Computed values

Formula	System	Method	Remark	Ir 4f7/2 BE (vs. E_F, one-point calibration to experiment) [eV]	Ir 4f7/2 binding energy shift relative to the substrate peak [eV]	Ir 4f7/2 BE shift from the substrate line (initial-state part only) [eV]	Final-state (screening) contribution to the Ir 4f7/2 binding energy shift from the substrate line [eV]
adsorbate-free Ir(111)	surface Ir atom (bonded to 9 Ir, and to Al of the adsorbate; level with the adsorbate-free surface's top heavy atom; one of 2 alike) beside reacted AlHMe2 (split into CH3Al (on Ir), H (on Ir) and CH3 (on Ir)), at a coverage of 0.98/nm²	r2SCAN ΔSCF on r2SCAN+rVV10 geometries	its lab check passed, but had no case like this; other products may be lower	60.28	-0.53	-0.61	0.08